Simulation summary

According to RPBE//r2SCAN+rVV10, the reaction O-SiMe2(NMe2)* + MeOH → O-SiMe2(OMe)* + HNMe2 (co-reactant's ligand exchange; following O-H* + SiMe2(NMe2)2 → O-SiMe2(NMe2)* + HNMe2; the grafted Si is bonded to one O of the surface) on hydroxylated α-cristobalite SiO2(101) with 4.9 single silanols per nm² (1.63 nm² simulation cell) (remark: r2SCAN+rVV10 missed its lab check on barriers; a higher saddle may lie on the way; the by-product is still bonded) has a ΔE‡_rev (adsorbed products) of 0.21 eV.
At the HSE06 on r2SCAN geometries level, a Zn atom (bonded to 4 O; 3.02 Å from the defect) at interstitial H (charge -1; as a hydroxyl; nearest metals Ga at 2.3 Å, Zn at 2.5 Å, Ga at 2.7 Å, Ga at 2.8 Å and Zn at 3.0 Å) in low-density a-InGaZnO4 model with ρ = 4.75 g·cm⁻³ (remark: such values missed their lab check; a learned potential made the glass; it may ionize in a larger cell; metals trap two of the electrons, and in HSE06 such forms are almost never as stable as charge +1; includes a lasting rearrangement of the glass) shows a ⁶⁷Zn NMR quadrupolar coupling parameter C_Q of -29.6 MHz.